Calculated properties

Calculations on Si: silicon with 1 B added and 3 Si removed, in charge state −2, structure a3fa1b with PBEsol yield an E − E_start of 0.71 eV.